## CaPt6O8 (Pm-3)
SCAN results
density: 12.14 g/cm³
density of states at the Fermi level: 0.11 per eV per atom

## SrFe2Si2 (I4/mmm, no. 139)
r2SCAN meta-GGA results
density: 4.77 g/cm³
E_compound − E_competing phases: 108 meV/atom
cohesive energy (E_coh): 4.35 eV/atom
density of states at the Fermi level: 0.34 per eV per atom

## CuAgAsP3 (P2_1, no. 4), temperature: 600, bands: hse06, carriers: holes, doping: 19
strained cells' levels (r²SCAN, without spin-orbit coupling) results
hole deformation potential: 2.6 eV

## CuAl2O4 (I41/amd)
r²SCAN+U results
maximum magnetic moment on an individual atom: 0.75 μB
magnetic polarization J: 0.00 T
E(lowest non-FM order) − E(FM): -4 meV per magnetic atom

## YCrGeO5 (Pbam, no. 55)
r²SCAN+U results
compression modulus: 186 GPa

## Mg3Hf2N4 (R-3m)
r2SCAN meta-GGA results
net magnetization: 0.00 μB per atom

## Pt3As2Se9 (P31m, no. 157), carriers: electrons
HSE06 with spin-orbit coupling where it matters, at 300 K results
density of states effective mass for electrons mde with the HSE06 hybrid functional: 3.55 m₀

## Ti2V2W3Zn (P4/mmm, no. 123)
DFT-LDA results
enthalpy of formation: -0.10 eV/atom